{"compound": "La2BiTe", "space_group": "Fddd", "method": "optB86b-vdW", "density of states within about 0.4 eV of the Fermi level [states/eV per atom]": 0.581}